Simulation summary

crystal; method; interface energy [J/m^2]
Ga2AsP (110)/Eu interface; r2SCAN; -2.34
ZnO (000-1)/ScGa3 interface; r2SCAN; -4.04
AlN (0001)/V2Ga5 interface; r2SCAN; 1.95
Si (110)/CaSi interface, with segregated In; r2SCAN; 0.62
4H-SiC (000-1)/YPt2 interface; r2SCAN; 1.02
Ru2Si on Si(001), with segregated Mo; r2SCAN; -0.08
6H-SiC (0001)/PtBi2 interface; r2SCAN; 1.34
InP (001)/TiAl interface; r2SCAN; 0.09
Si (110)/TaSi2 interface, with segregated Mg; r2SCAN; 1.50
InP (001)/Gd5Si3 interface; r2SCAN; -1.11
Ge (001)/PtTe interface; r2SCAN; 0.51
AlN (10-10)/CuTe interface; r2SCAN; 1.90
6H-SiC (0001)/Hf2Ga interface; r2SCAN; 0.97
Si (110)/Pd3Pb interface; r2SCAN; -0.68
SiGe (001)/W interface; r2SCAN; 1.76
RuAl on AlN(0001); r2SCAN; 2.46
V3Pd on c-BN(001); r2SCAN; 3.10
ScNi2Ga on ZnO(10-10); r2SCAN; -2.56
GaAs (110)/Re interface; r2SCAN; 1.73
AlN (0001)/NbH2 interface; r2SCAN; 1.23
c-BN (001)/LaIr5 interface; r2SCAN; 3.57
Si (111)/HfN interface; r2SCAN; 1.30
Cd2SeTe (001)/TiPt3 interface; r2SCAN; 0.85
ZnO (0001)/MoIr3 interface; r2SCAN; 2.33